DFT results

We ran ωB97M-V//ωB97X-D3(BJ) on e + InF3(C2H4) → F + InF2(C2H4)+ + 2e (dissociative ionization, gas phase) (remark: not checked against measurements) and found that its thermochemical threshold energy at 0 K is 12.39 eV. We ran B2GP-PLYP-D3(BJ)//ωB97X-D3(BJ) on the gas-phase dissociative ionization e⁻ + 4-CF3C6H4NH2 → C7H6F2N (SMILES Nc1ccc([C](F)F)cc1) + F⁺ + 2 e⁻ (parent molecule: 4-(trifluoromethyl)aniline) (remark: this method's mean absolute error is over its lab check's limit; spin-contaminated) and found that its thermochemical threshold energy at 0 K is 22.50 eV. We ran B2GP-PLYP-D3(BJ)//ωB97X-D3(BJ) on the gas-phase dissociative ionization e⁻ + GaH2(OSiMe3) → GaH(OSiMe3)⁺ (rearranged) + H + 2 e⁻ (remark: not checked against measurements) and found that its thermochemical threshold energy at 0 K is 10.07 eV. We ran B2GP-PLYP-D3(BJ)//ωB97X-D3(BJ) on the gas-phase ion-pair formation e⁻ + Ir(MeCp)(cod) → Ir(MeCp)⁻ + cod⁺ + e⁻ (cod: 1,5-cyclooctadiene) (remark: not checked against measurements) and found that its thermochemical threshold energy at 0 K is 13.12 eV. We ran ωB97M-V//ωB97X-D3(BJ) on the GeH2Br + Br⁺ + 2e⁻ channel in the electron ionization of gas-phase GeH2Br2 (remark: not checked against measurements) and found that its thermochemical threshold energy at 0 K is 15.05 eV. We ran PBE0-D3(BJ)//ωB97X-D3(BJ) on loss of a neutral Rh atom on electron ionization of gaseous Rh(NH3) to leave NH3⁺ and 2 free electrons (remark: not checked against measurements; a ground state's spin is unsure; an atom's spin-orbit lowering may be too small) and found that its thermochemical threshold energy at 0 K is 10.78 eV. When the gas-phase dissociative ionization e⁻ + AlMe(vinyl) → Al(vinyl) + CH3⁺ + 2 e⁻ is calculated with r²SCAN-D4//ωB97X-D3(BJ) (remark: not checked against measurements), the thermochemical threshold energy at 0 K is 12.14 eV. When the gas-phase ion-pair formation e⁻ + HNsBu2 → CH3CH2CH(CH3)NH⁺ (rearranged) + CH3CHCH2CH3⁻ + e⁻ (parent molecule: di-sec-butylamine) is calculated with ωB97M-V//ωB97X-D3(BJ) (remark: not checked against measurements), the thermochemical threshold energy at 0 K is 8.29 eV.